Calculated properties

Crystal & Space group & System & Theory & Remark & Result \\
\hline
tetragonal Ba5 Ga2 In1 & I4/mcm & neutral oxygen interstitial defect (Oᵢ), 32-atom supercell & hybrid DFT (HSE06) & - & DOS within ~0.4 eV of E_F 0.754 states/eV per atom \\
monoclinic Ru1 Se8 Ta3 & Cm & neutral tantalum vacancy (V_Ta) (site 1 of 2), 24-atom supercell & optB88-vdW & - & DOS within ~0.4 eV of E_F 0.597 states/eV per atom \\
BaLaPt8B2 & P6/mmm & neutral B-on-Pt antisite (6-fold site), 36-atom cell & DFT-PBEsol & - & DOS within ~0.4 eV of E_F 0.382 states/eV per atom \\
BaAgPb6 & P4/mmm & - & BEEF-vdW & - & DOS within ~0.4 eV of E_F 0.403 states/eV per atom \\
U3Ga5 & Cmmm & Ge substituting for Ga (site 2 of 3), 20% Ge & BEEF-vdW & - & DOS within ~0.4 eV of E_F 1.742 states/eV per atom \\
cubic Ag1 Cu2 & Fd3̄m & neutral silver vacancy (V_Ag), 24-atom supercell & N12-SX & - & DOS within ~0.4 eV of E_F 0.256 states/eV per atom \\
hexagonal La1 Mg1 Pd1 & P6̄2m & neutral magnesium-on-lanthanum antisite defect (Mg_La), 27-atom supercell & TM & - & DOS within ~0.4 eV of E_F 0.730 states/eV per atom \\
orthorhombic Ni1 Ru1 Si1 & Pnma & - & hybrid DFT (HSE06) & - & DOS within ~0.4 eV of E_F 0.482 states/eV per atom \\
tetragonal In4 Sr1 Y3 & P4/mmm & - & DFT-PBEsol & - & DOS within ~0.4 eV of E_F 0.603 states/eV per atom \\
monoclinic Co2 Ir1 Mo1 Si3 Ti2 & Pm & - & DFT (r2SCAN) & - & DOS within ~0.4 eV of E_F 0.684 states/eV per atom; energy relative to the composition-weighted average of Ti₂MoCo₃Si₃ and Ti₂MoIr₃Si₃ in their Amm2 forms -0.539 meV/atom \\
trigonal Pt3 Se8 Ta1 & P3̄m1 & phosphorus on the selenium site (P_Se) (site 2 of 4), 1 out of 24 & r2SCAN+D3(BJ) & - & DOS within ~0.4 eV of E_F 0.278 states/eV per atom \\
rhombohedral Pd3 S1 Se1 Tl2 & R3m & - & r2SCAN+SOC & - & DOS within ~0.4 eV of E_F 0.510 states/eV per atom \\
monoclinic Cr1 Nb2 Sb5 Ti8 & C2 & tin on the antimony site (Sn_Sb) (next to 2 Nb and 8 Ti), 1 out of 10 & DFT-PBEsol & - & DOS within ~0.4 eV of E_F 0.912 states/eV per atom \\
Mg3La4Co2 & P2/m & neutral La vacancy (15-fold site), 36-atom cell & AM05 & - & DOS within ~0.4 eV of E_F 0.915 states/eV per atom \\
orthorhombic Ag1 Ca2 Cu3 Sn4 & C222 & zirconium on the calcium site (Zr_Ca), 1 out of 6 & vdW-DF & - & DOS within ~0.4 eV of E_F 0.369 states/eV per atom \\
orthorhombic Al1 In3 N2 P2 & Pmm2 & - & DFT (r2SCAN) & - & DOS within ~0.4 eV of E_F 0.076 states/eV per atom \\
hexagonal Am1 C1 O5 Rb1 & P6₃/mmc & hafnium on the americium site (Hf_Am), 1 out of 6 & hybrid DFT (HSE06) & doubtful: the cell isn't fully relaxed & DOS within ~0.4 eV of E_F 0.016 states/eV per atom; total magnetization of the cell 19 Bohr magnetons; largest local magnetic moment (spin contribution) 3.354 Bohr magnetons \\
orthorhombic P1 S2 Sc4 Te1 & Imma & - & DFT (r2SCAN) & - & DOS within ~0.4 eV of E_F 0.495 states/eV per atom \\
tetragonal Au1 Ca2 Pd3 Si4 & P4̄m2 & neutral calcium vacancy (V_Ca), 40-atom supercell & r2SCAN+SOC & - & DOS within ~0.4 eV of E_F 0.461 states/eV per atom \\
MoSi2-type Ti₂Pd & - & platinum on the palladium site (Pt_Pd), x_Pt = 11.1% & r2SCAN+D3(BJ)-ATM & - & DOS within ~0.4 eV of E_F 0.673 states/eV per atom \\
Pt2ZnGa2 & P-3m1 & Ag substituting for Zn, 1 in 6 & HSE12s & - & DOS within ~0.4 eV of E_F 0.277 states/eV per atom \\
tetragonal Cu2 Ge4 Nb1 V1 & P4mm & neutral copper vacancy (Vac_Cu), 32-atom supercell & DFT-PBEsol & - & DOS within ~0.4 eV of E_F 0.326 states/eV per atom \\
Nb14ZnSn & P4/mmm & - & DFT-PBEsol & - & DOS within ~0.4 eV of E_F 1.034 states/eV per atom \\
monoclinic N1 Sc2 Ti1 Zn1 & P2/m & aluminum on the zinc site (Al_Zn), 1 out of 6 & hybrid DFT (HSE06) & - & DOS within ~0.4 eV of E_F 0.359 states/eV per atom \\
hexagonal Fe1 Ga3 Sr2 & P6₃/mmc & aluminum on the iron site (Al_Fe), 1 out of 6 & DFT (r2SCAN) & not the ground state & DOS within ~0.4 eV of E_F 0.470 states/eV per atom; electron spin polarization in an energy window around E_F -18.72 %; total magnetization of the cell 13.12 Bohr magnetons; largest local magnetic moment (spin contribution) 3.050 Bohr magnetons \\
orthorhombic Nb5 Si3 & Fmmm & vanadium on the niobium site (4-fold site), 1 out of 20 & v2-sregTM & - & DOS within ~0.4 eV of E_F 0.437 states/eV per atom \\
tetragonal Co5 Fe7 Ni1 Pd1 & P4mm & - & vdW-DF2 & - & DOS within ~0.4 eV of E_F 0.872 states/eV per atom; electron spin polarization in an energy window around E_F -66.41 %; largest local magnetic moment (spin contribution) 2.794 Bohr magnetons \\
InSb-IV & Cmcm & selenium on the indium site (Se_In) (site 1 of 2), 1 out of 12 & DFT-PBEsol & - & DOS within ~0.4 eV of E_F 0.417 states/eV per atom \\
tetragonal Mg1 Rh5 Y4 & P4/mmm & - & vdW-DF2 & - & DOS within ~0.4 eV of E_F 0.459 states/eV per atom \\
Ru2Co2Cu4Al7Cd & I4mm & far pair & AM05 & - & DOS within ~0.4 eV of E_F 0.345 states/eV per atom \\
SnGe3 & P3m1 & neutral Sn-on-Ge antisite (site 2 of 6), 32-atom cell & DFT (LDA) & - & DOS within ~0.4 eV of E_F 0.147 states/eV per atom \\
rhombohedral In1 S1 Sc2 & R3̄m & bromine on the sulfur site (Br_S), 1 out of 7 & hybrid DFT (HSE06) & - & DOS within ~0.4 eV of E_F 0.374 states/eV per atom \\